Calculations on O interstitial close to the Si(110)/SiO2 interface (3.2 Å into the amorphous SiO2 from interface 1, bonded to 2 Si at charge 0, bonded to 1 H + 1 Si at charge -2) with DFT-HSE06 (remark: one site in one model; shallow levels aren't counted) yield a stable charge across the gap of Si of 0.00 e. Calculations on interstitial O near the interfaces of the Si(001)/SiO2/HfO2 stack (2.0 Å into the amorphous SiO2 from interface 2, the first interface of SiO2 with HfO2, bonded to 2 Hf + 1 Si at charge -2) with DFT-HSE06 (remark: one site in one model; shallow levels aren't counted; the defect moves or rebonds away from this site) yield a stable charge across the gap of Si of -2 e.